{"compound": "amorphous SiO2 with 4.1 OH/nm²", "system": "reaction O-H* + MoOF4 → O-MoOF3* + HF at a full inhibitor layer of (dimethylamino)trimethylsilane (bound by SiMe3(NMe2) + H* → SiC3H9* + C2H7N; 2.8 per nm²), 1.45 nm² supercell", "method": "optB88-vdW//r2SCAN+rVV10", "remark": "not checked against measurements; an unconfirmed saddle; one patch of a glass that a learned potential made; the slab has a lower form", "transition-state energy relative to the separated reactants [eV]": 0.91, "Ea from the adsorbed state [eV]": 1.49, "TS energy on the inhibited surface relative to that on the uninhibited surface, each at its best site [eV]": 1.45}
{"compound": "W (110), bare", "system": "reaction Hf(MeCp)2Me(OMe) → C14H19HfO* + H* (by C-H scission; Hf(MeCp)2Me(OMe) = methoxo(methyl)bis(methylcyclopentadienyl)hafnium) at a full inhibitor layer of ethanol (bound by EtOH → C2H5O* + ½ H2; 6.7 per nm²), 1.48 nm² supercell", "method": "rev-vdW-DF2//r2SCAN+rVV10", "remark": "not checked against measurements; an unconfirmed saddle; its electronic state is in doubt; the inhibitors move aside, over an unknown barrier", "transition-state energy relative to the separated reactants [eV]": 2.38, "Ea from the adsorbed state [eV]": 3.02, "TS energy on the inhibited surface relative to that on the uninhibited surface, each at its best site [eV]": 4.77}
{"compound": "amorphous Si3N4 with 4.3 NH2 and 4.3 NH per nm²", "system": "reaction Ru(tmm)(CO)3 → Ru(tmm)(CO)2* + CO (Ru(tmm)(CO)3 = tricarbonyl(trimethylenemethane)ruthenium) at a full inhibitor layer of benzenethiol (bound by PhSH + NH2* → C6H5S* + NH3; 3.4 per nm²), 1.16 nm² cell", "method": "ωB97M-V//r2SCAN+rVV10", "remark": "not checked against measurements; a higher saddle may lie on the way; from a constrained structure, not a true saddle; its edge-sharing tetrahedra may be unusually reactive; one patch of a glass that a learned potential made; the slab has a lower form", "transition-state energy relative to the separated reactants [eV]": 2.30, "Ea from the adsorbed state [eV]": 2.89, "TS energy on the inhibited surface relative to that on the uninhibited surface, each at its best site [eV]": 1.45}
{"compound": "amorphous Al2O3 with 7.2 OH/nm²", "system": "reaction Mo(CO)6 → Mo(CO)5* + CO at a full inhibitor layer of methanethiol (bound by MeSH + OH* → CH3S* + H2O; 4.5 per nm²), 1.11 nm² supercell", "method": "r2SCAN+rVV10", "remark": "not checked against measurements; from a constrained structure, not a true saddle; one patch of a glass that a learned potential made; the slab has a lower form", "transition-state energy relative to the separated reactants [eV]": 2.21, "Ea from the adsorbed state [eV]": 2.90}
{"compound": "Ru (0001), bare", "system": "reaction [C4H9S]* + Hf(OiPr)4 → OiPr* + [C4H9S]Hf(OiPr)3 (Hf(OiPr)4 = tetraisopropoxohafnium) at a full inhibitor layer of butanethiol (bound by BuSH → C4H9S* + ½ H2; 5.7 per nm²), 1.57 nm² supercell", "method": "r2SCAN+rVV10", "remark": "not checked against measurements; a structure isn't fully relaxed; a surface atom is drawn up, over an unknown barrier; an inhibitor lifts off the surface, over an unknown barrier; from a constrained structure, not a true saddle", "transition-state energy relative to the separated reactants [eV]": 6.21, "Ea from the adsorbed state [eV]": 7.06}
{"compound": "amorphous HfO2 with 6.7 OH/nm²", "system": "reaction MoO2Cl2 → MoO2Cl* + Cl* at a full inhibitor layer of butylphosphonic acid (bound by BuPO3H2 + OH* → PC4H10O3* + H2O; 3.3 per nm²), 1.19 nm² supercell", "method": "rev-vdW-DF2//r2SCAN+rVV10", "remark": "not checked against measurements; an unconfirmed saddle; one patch of a glass that a learned potential made", "transition-state energy relative to the separated reactants [eV]": 0.17, "Ea from the adsorbed state [eV]": 0.68, "TS energy on the inhibited surface relative to that on the uninhibited surface, each at its best site [eV]": 1.52}